Simulation summary

formula & system & method & remark & d$_{min}$(C_ads-Hf_surf) [Å] & d$_{min}$(C_ads-O_surf) [Å] & shortest H···F hydrogen-bond distance (surface O-H donor) [Å] & largest-magnitude change in C-F bond length on adsorption (signed) [Å] \\
\hline
CF adsorbed on hydroxylated monoclinic HfO2(-111), with 2.3 terminal OH and 2.3 bridging OH per nm² & coverage 0.76 per nm², intact & r2SCAN+rVV10 & at best metastable, as a reacted form is lower in r2SCAN+rVV10 & 2.24 & 1.36 & 2.02 & 0.080 \\